DFT results

Calculations on Fe (space group No. 229) (under (110)[001] shear, all other stress components relaxed) with PBEsol (remark: functionals differ widely for this metal) yield a true (Cauchy) shear stress when sheared by 21% of 18.5 GPa.